Task: estimate the PBE result for copper magnesium aluminum arsenide (CuMgAlAs2) [Pmmm, no. 47] (remark: doubtful).
Answer: DOS at EF 0.358 states/eV per atom

Task: estimate the PBE result for titanium nickel silicide (Ti3NiSi4) [Pm, no. 6] (5 GPa).
Answer: DOS at EF 0.488 states/eV per atom

Q: What does PBE give for intermetallic HfTa [Cmmm, no. 65] (keeping the TiTa lattice)?
A: The DOS at EF is 1.548 states/eV per atom and the Fermi velocity averaged over the Fermi surface is 4.564 10⁵ m/s.

Q: What does PBEsol give for intermetallic RhCo [P-6m2, no. 187] (+1.5% (11-20) biaxial strain, out-of-plane dimension fixed)?
A: The DOS at EF is 1.103 states/eV per atom, the Fermi velocity averaged over the Fermi surface is 3.660 10⁵ m/s, the spin polarisation near the Fermi level is -18.25 %, the maximum site-projected spin moment is 1.962 μ_B, the ΔE vs. the undeformed cell is 9.488 meV/atom and the direction-averaged in-plane stress σip (positive for tension) is 8.159 GPa.